Task: estimate the AM05 result for MgZrN2 (I41/amd).
Answer: average volume per atom 11.3 Å³/atom